Relaxed structures from a DFT study of CCHCHCO adsorbed on Pt(111)

They can include metastable forms and reference structures, such as a clean host or a free molecule. Learned potentials proposed many of the starting structures, and made any amorphous part.

A slab (C4H2OPt76), relaxed in rev-vdW-DF2 with the first 38 atoms held:
83
Lattice="12.1874 0 0 -6.0937 10.5546 0 0 0 25" pbc="T T F"
Pt 0 0 6
Pt 4.811 0.555 6
Pt 9.622 1.111 6
Pt 2.245 1.667 6
Pt 7.056 2.222 6
Pt -0.321 2.777 6
Pt 4.49 3.333 6
Pt 9.301 3.889 6
Pt 1.924 4.444 6
Pt 6.735 5 6
Pt -0.641 5.555 6
Pt 4.169 6.111 6
Pt -3.207 6.666 6
Pt 1.604 7.222 6
Pt 6.414 7.777 6
Pt -0.962 8.333 6
Pt 3.849 8.888 6
Pt -3.528 9.444 6
Pt 1.283 9.999 6
Pt 3.207 0.37 8.283
Pt 8.018 0.926 8.283
Pt 0.641 1.481 8.283
Pt 5.452 2.037 8.283
Pt 10.263 2.592 8.283
Pt 2.886 3.148 8.283
Pt 7.697 3.703 8.283
Pt 0.321 4.259 8.283
Pt 5.132 4.814 8.283
Pt -2.245 5.37 8.283
Pt 2.566 5.925 8.283
Pt 7.377 6.481 8.283
Pt 0 7.036 8.283
Pt 4.811 7.592 8.283
Pt -2.566 8.147 8.283
Pt 2.245 8.703 8.283
Pt -5.132 9.258 8.283
Pt -0.321 9.814 8.283
Pt 4.49 10.369 8.283
Pt 1.62 0.189 10.538
Pt 6.423 0.74 10.532
Pt 3.851 1.848 10.528
Pt 8.679 2.408 10.535
Pt 6.104 3.52 10.529
Pt 8.356 5.182 10.532
Pt -4.146 7.95 10.527
Pt 0.653 8.513 10.522
Pt 5.473 9.086 10.537
Pt -1.908 9.614 10.533
Pt 2.906 10.192 10.532
Pt 11.26 1.324 10.567
Pt 1.298 2.989 10.613
Pt -1.257 4.068 10.573
Pt 3.512 4.626 10.576
Pt 0.974 5.725 10.585
Pt 5.761 6.292 10.567
Pt -1.57 6.821 10.568
Pt 3.227 7.4 10.552
Pt 4.843 0.55 12.827
Pt 9.633 1.101 12.836
Pt 2.297 1.642 12.828
Pt 7.092 2.205 12.829
Pt 4.568 3.296 12.8
Pt 9.283 3.882 12.83
Pt 6.791 4.994 12.836
Pt -3.193 6.681 12.842
Pt 1.62 7.298 12.797
Pt 6.483 7.806 12.827
Pt -0.941 8.353 12.84
Pt 3.891 8.909 12.823
Pt -3.488 9.441 12.832
Pt 1.304 10.014 12.825
Pt -6.059 10.546 12.841
Pt -0.685 5.609 12.948
Pt 4.299 6.14 12.884
Pt -0.345 2.685 12.97
Pt 2.052 4.503 13.035
C 0.267 4.225 14.042
C 2.594 5.083 14.883
O 3.665 5.692 15.043
C 0.41 4.376 15.473
C 1.621 4.807 15.924
H -0.441 4.182 16.13
H 1.86 5.021 16.967

A slab (C4H2OPt76), relaxed in rev-vdW-DF2 with the first 38 atoms held:
83
Lattice="12.1874 0 0 -6.0937 10.5546 0 0 0 25" pbc="T T F"
Pt 0 0 6
Pt 4.811 0.555 6
Pt 9.622 1.111 6
Pt 2.245 1.667 6
Pt 7.056 2.222 6
Pt -0.321 2.777 6
Pt 4.49 3.333 6
Pt 9.301 3.889 6
Pt 1.924 4.444 6
Pt 6.735 5 6
Pt -0.641 5.555 6
Pt 4.169 6.111 6
Pt -3.207 6.666 6
Pt 1.604 7.222 6
Pt 6.414 7.777 6
Pt -0.962 8.333 6
Pt 3.849 8.888 6
Pt -3.528 9.444 6
Pt 1.283 9.999 6
Pt 3.207 0.37 8.283
Pt 8.018 0.926 8.283
Pt 0.641 1.481 8.283
Pt 5.452 2.037 8.283
Pt 10.263 2.592 8.283
Pt 2.886 3.148 8.283
Pt 7.697 3.703 8.283
Pt 0.321 4.259 8.283
Pt 5.132 4.814 8.283
Pt -2.245 5.37 8.283
Pt 2.566 5.925 8.283
Pt 7.377 6.481 8.283
Pt 0 7.036 8.283
Pt 4.811 7.592 8.283
Pt -2.566 8.147 8.283
Pt 2.245 8.703 8.283
Pt -5.132 9.258 8.283
Pt -0.321 9.814 8.283
Pt 4.49 10.369 8.283
Pt 1.605 0.206 10.529
Pt 11.217 1.317 10.532
Pt 1.282 2.977 10.531
Pt 0.953 5.741 10.526
Pt -1.617 6.859 10.53
Pt 3.204 7.413 10.515
Pt -4.178 7.971 10.536
Pt 0.633 8.535 10.526
Pt 5.445 9.086 10.528
Pt -1.924 9.654 10.531
Pt 2.878 10.2 10.535
Pt 6.422 0.777 10.567
Pt 3.867 1.888 10.566
Pt 8.647 2.427 10.563
Pt 6.103 3.529 10.609
Pt -1.316 4.087 10.558
Pt 3.548 4.623 10.568
Pt 8.309 5.179 10.619
Pt 5.791 6.281 10.616
Pt 0.005 0.071 12.832
Pt 4.795 0.55 12.832
Pt 9.655 1.086 12.822
Pt 2.25 1.696 12.829
Pt -0.273 2.802 12.831
Pt 1.901 4.489 12.83
Pt -0.643 5.597 12.833
Pt 4.051 6.22 12.819
Pt -3.193 6.747 12.814
Pt 1.561 7.249 12.821
Pt 6.394 7.937 12.842
Pt -0.971 8.36 12.826
Pt 3.83 8.93 12.837
Pt -3.537 9.501 12.828
Pt 1.271 9.981 12.832
Pt 7.042 2.131 12.938
Pt 9.433 3.885 12.932
Pt 4.457 3.339 12.985
Pt 6.592 5.245 13.044
C 7.795 3.615 13.964
C 4.84 3.633 14.909
C 7.286 4.488 14.975
C 5.881 4.715 15.07
H 7.975 5.12 15.544
H 5.542 5.541 15.704
O 4.287 3.102 15.833

A slab (C4H2OPt76), relaxed in rev-vdW-DF2 with the first 38 atoms held:
83
Lattice="12.1874 0 0 -6.0937 10.5546 0 0 0 25" pbc="T T F"
Pt 0 0 6
Pt 4.811 0.555 6
Pt 9.622 1.111 6
Pt 2.245 1.667 6
Pt 7.056 2.222 6
Pt -0.321 2.777 6
Pt 4.49 3.333 6
Pt 9.301 3.889 6
Pt 1.924 4.444 6
Pt 6.735 5 6
Pt -0.641 5.555 6
Pt 4.169 6.111 6
Pt -3.207 6.666 6
Pt 1.604 7.222 6
Pt 6.414 7.777 6
Pt -0.962 8.333 6
Pt 3.849 8.888 6
Pt -3.528 9.444 6
Pt 1.283 9.999 6
Pt 3.207 0.37 8.283
Pt 8.018 0.926 8.283
Pt 0.641 1.481 8.283
Pt 5.452 2.037 8.283
Pt 10.263 2.592 8.283
Pt 2.886 3.148 8.283
Pt 7.697 3.703 8.283
Pt 0.321 4.259 8.283
Pt 5.132 4.814 8.283
Pt -2.245 5.37 8.283
Pt 2.566 5.925 8.283
Pt 7.377 6.481 8.283
Pt 0 7.036 8.283
Pt 4.811 7.592 8.283
Pt -2.566 8.147 8.283
Pt 2.245 8.703 8.283
Pt -5.132 9.258 8.283
Pt -0.321 9.814 8.283
Pt 4.49 10.369 8.283
Pt 1.595 0.159 10.528
Pt 11.212 1.284 10.523
Pt 3.841 1.839 10.52
Pt 8.652 2.403 10.529
Pt 1.271 2.948 10.525
Pt 6.078 3.524 10.524
Pt 3.514 4.632 10.53
Pt 8.332 5.192 10.531
Pt 5.749 6.303 10.534
Pt -4.186 7.962 10.532
Pt 6.415 0.73 10.559
Pt -1.278 4.101 10.574
Pt 0.963 5.75 10.57
Pt -1.585 6.871 10.594
Pt 3.17 7.41 10.6
Pt 0.646 8.506 10.572
Pt 5.402 9.058 10.573
Pt -1.905 9.595 10.602
Pt 2.874 10.163 10.57
Pt 9.612 1.144 12.811
Pt 2.219 1.633 12.828
Pt 6.994 2.316 12.831
Pt -0.33 2.692 12.833
Pt 4.454 3.354 12.838
Pt 9.206 3.871 12.833
Pt 1.91 4.352 12.805
Pt 6.7 5.028 12.832
Pt 4.173 6.084 12.829
Pt -3.235 6.674 12.806
Pt 6.422 7.775 12.84
Pt -6.086 10.547 12.835
Pt 4.727 0.658 12.852
Pt -0.747 5.356 12.868
Pt -3.551 9.447 12.853
Pt 1.172 10.183 12.86
Pt 1.566 7.08 12.954
Pt -0.977 8.455 13.002
Pt 3.946 8.917 12.999
C 2.241 8.714 13.928
C 0.168 7.163 14.464
C 1.3 9.294 14.849
O -0.432 6.12 14.865
C 0.077 8.501 15.02
H 1.577 10.048 15.591
H -0.62 8.706 15.838

A slab (C4H2OPt76), relaxed in rev-vdW-DF2 with the first 38 atoms held:
83
Lattice="12.1874 0 0 -6.0937 10.5546 0 0 0 25" pbc="T T F"
Pt 0 0 6
Pt 4.811 0.555 6
Pt 9.622 1.111 6
Pt 2.245 1.667 6
Pt 7.056 2.222 6
Pt -0.321 2.777 6
Pt 4.49 3.333 6
Pt 9.301 3.889 6
Pt 1.924 4.444 6
Pt 6.735 5 6
Pt -0.641 5.555 6
Pt 4.169 6.111 6
Pt -3.207 6.666 6
Pt 1.604 7.222 6
Pt 6.414 7.777 6
Pt -0.962 8.333 6
Pt 3.849 8.888 6
Pt -3.528 9.444 6
Pt 1.283 9.999 6
Pt 3.207 0.37 8.283
Pt 8.018 0.926 8.283
Pt 0.641 1.481 8.283
Pt 5.452 2.037 8.283
Pt 10.263 2.592 8.283
Pt 2.886 3.148 8.283
Pt 7.697 3.703 8.283
Pt 0.321 4.259 8.283
Pt 5.132 4.814 8.283
Pt -2.245 5.37 8.283
Pt 2.566 5.925 8.283
Pt 7.377 6.481 8.283
Pt 0 7.036 8.283
Pt 4.811 7.592 8.283
Pt -2.566 8.147 8.283
Pt 2.245 8.703 8.283
Pt -5.132 9.258 8.283
Pt -0.321 9.814 8.283
Pt 4.49 10.369 8.283
Pt 11.219 1.298 10.542
Pt -1.285 4.057 10.534
Pt 3.544 4.617 10.549
Pt 8.344 5.184 10.534
Pt 0.975 5.72 10.528
Pt 5.784 6.297 10.537
Pt -1.593 6.847 10.532
Pt 3.218 7.401 10.533
Pt -4.154 7.979 10.534
Pt 0.65 8.513 10.536
Pt 5.467 9.084 10.531
Pt -1.906 9.642 10.55
Pt 2.89 10.184 10.536
Pt 1.629 0.218 10.588
Pt 6.418 0.748 10.566
Pt 3.853 1.852 10.585
Pt 8.625 2.4 10.582
Pt 1.308 2.935 10.589
Pt 6.099 3.508 10.566
Pt 0.017 0.01 12.825
Pt 9.629 1.12 12.843
Pt -0.311 2.783 12.831
Pt 9.304 3.891 12.839
Pt 1.926 4.475 12.837
Pt 6.778 5.063 12.828
Pt -0.621 5.544 12.821
Pt 4.189 6.152 12.832
Pt -3.179 6.664 12.826
Pt 1.624 7.218 12.831
Pt 6.431 7.809 12.828
Pt -0.939 8.301 12.826
Pt 3.874 8.902 12.829
Pt -3.511 9.427 12.834
Pt 1.338 9.955 12.83
Pt 4.824 0.461 12.893
Pt 4.477 3.438 12.885
Pt 7.087 2.228 13.031
Pt 2.277 1.677 13.103
C 5.341 2.033 14.016
C 2.403 1.707 15.118
C 4.944 2 15.406
O 1.356 1.593 15.717
C 3.674 1.858 15.87
H 5.746 2.101 16.147
H 3.51 1.848 16.95

A slab (C4H2OPt76), relaxed in rev-vdW-DF2 with the first 38 atoms held:
83
Lattice="12.1874 0 0 -6.0937 10.5546 0 0 0 25" pbc="T T F"
Pt 0 0 6
Pt 4.811 0.555 6
Pt 9.622 1.111 6
Pt 2.245 1.667 6
Pt 7.056 2.222 6
Pt -0.321 2.777 6
Pt 4.49 3.333 6
Pt 9.301 3.889 6
Pt 1.924 4.444 6
Pt 6.735 5 6
Pt -0.641 5.555 6
Pt 4.169 6.111 6
Pt -3.207 6.666 6
Pt 1.604 7.222 6
Pt 6.414 7.777 6
Pt -0.962 8.333 6
Pt 3.849 8.888 6
Pt -3.528 9.444 6
Pt 1.283 9.999 6
Pt 3.207 0.37 8.283
Pt 8.018 0.926 8.283
Pt 0.641 1.481 8.283
Pt 5.452 2.037 8.283
Pt 10.263 2.592 8.283
Pt 2.886 3.148 8.283
Pt 7.697 3.703 8.283
Pt 0.321 4.259 8.283
Pt 5.132 4.814 8.283
Pt -2.245 5.37 8.283
Pt 2.566 5.925 8.283
Pt 7.377 6.481 8.283
Pt 0 7.036 8.283
Pt 4.811 7.592 8.283
Pt -2.566 8.147 8.283
Pt 2.245 8.703 8.283
Pt -5.132 9.258 8.283
Pt -0.321 9.814 8.283
Pt 4.49 10.369 8.283
Pt 11.234 1.305 10.54
Pt 8.668 2.417 10.522
Pt -1.266 4.078 10.533
Pt 0.984 5.734 10.532
Pt 5.784 6.298 10.547
Pt -1.588 6.852 10.531
Pt 3.213 7.41 10.521
Pt -4.155 7.974 10.533
Pt 0.649 8.52 10.537
Pt 5.459 9.086 10.533
Pt 2.883 10.195 10.535
Pt 1.621 0.203 10.56
Pt 6.398 0.743 10.559
Pt 3.861 1.866 10.596
Pt 1.306 2.951 10.565
Pt 6.088 3.522 10.568
Pt 3.554 4.604 10.589
Pt 8.326 5.19 10.571
Pt -1.912 9.643 10.559
Pt -0.007 0.01 12.841
Pt 9.655 1.121 12.833
Pt 7.152 2.217 12.795
Pt -0.309 2.805 12.845
Pt 9.351 3.904 12.834
Pt 1.916 4.494 12.837
Pt -0.619 5.572 12.838
Pt 4.159 6.183 12.802
Pt -3.142 6.699 12.834
Pt 1.622 7.25 12.836
Pt 6.43 7.816 12.82
Pt -0.927 8.329 12.839
Pt 3.862 8.92 12.826
Pt -3.528 9.418 12.834
Pt 1.316 10.002 12.841
Pt 4.856 0.512 12.94
Pt 6.824 5.067 12.878
Pt 2.18 1.662 12.953
Pt 4.581 3.415 13.047
C 3.801 1.782 14.061
C 5.264 3.789 14.902
O 6.144 4.643 15.072
C 3.973 1.884 15.494
C 4.716 2.931 15.943
H 3.547 1.121 16.15
H 4.979 3.107 16.988
